Simulation summary

Sc2AlAs3 in No. 187 by PBE -> electronic DOS in a window of about ±0.2 eV centered on the Fermi energy 0.192 states/eV per atom
CoNiAl in No. 156 by PBEsol -> electronic DOS in a window of about ±0.2 eV centered on the Fermi energy 1.069 states/eV per atom, average electron speed at the Fermi level 2.116 10⁵ m/s, degree of spin polarisation around EF -35.89 %, largest local magnetic moment (spin contribution) 1.084 μB
FeCoPd2 in Fm-3m by r2SCAN -> electronic DOS in a window of about ±0.2 eV centered on the Fermi energy 1.675 states/eV per atom, average electron speed at the Fermi level 1.975 10⁵ m/s, degree of spin polarisation around EF -89.44 %, largest local magnetic moment (spin contribution) 3.347 μB
anti-rutile Ti2N by revPBE+SOC -> electronic DOS in a window of about ±0.2 eV centered on the Fermi energy 0.475 states/eV per atom
CuFeI4 in No. 8, -4.5% (001) biaxial strain by rev-vdW-DF2 -> electronic DOS in a window of about ±0.2 eV centered on the Fermi energy 1.091 states/eV per atom, degree of spin polarisation around EF -32.27 %, largest local magnetic moment (spin contribution) 3.307 μB, E_strained − E_unstrained 22.80 meV/atom, mean in-plane normal stress in the tension-positive convention -2.744 GPa
W2SnS6 in No. 156, [1-100]–[11-20] shear strain: +6.75% by PBE+D3(BJ) -> electronic DOS in a window of about ±0.2 eV centered on the Fermi energy 0.089 states/eV per atom, E_strained − E_unstrained 19.71 meV/atom, tangential stress 4.888 GPa
BiNbS2Se2 in No. 156 by LDA -> electronic DOS in a window of about ±0.2 eV centered on the Fermi energy 0.784 states/eV per atom
FeCo2 in No. 187, +2.4% (0001) biaxial strain by LDA -> electronic DOS in a window of about ±0.2 eV centered on the Fermi energy 1.751 states/eV per atom, degree of spin polarisation around EF 18.37 %, largest local magnetic moment (spin contribution) 1.831 μB
CsCl-type NiMn by LDA -> electronic DOS in a window of about ±0.2 eV centered on the Fermi energy 0.964 states/eV per atom, average electron speed at the Fermi level 3.000 10⁵ m/s, degree of spin polarisation around EF -45.24 %, largest local magnetic moment (spin contribution) 3.237 μB
Mn6InSb in P-6m2, spins alternating (0001) planes by PBE -> electronic DOS in a window of about ±0.2 eV centered on the Fermi energy 0.724 states/eV per atom, degree of spin polarisation around EF -23.65 %, largest local magnetic moment (spin contribution) 2.091 μB, total energy relative to the ferromagnetically initialized calculation -49.79 meV per Mn atom
HfMoN2 in No. 164 by r2SCAN -> electronic DOS in a window of about ±0.2 eV centered on the Fermi energy 0.310 states/eV per atom
Cu3Au-type Au3Li by r2SCAN (remark: doubtful) -> electronic DOS in a window of about ±0.2 eV centered on the Fermi energy 0.259 states/eV per atom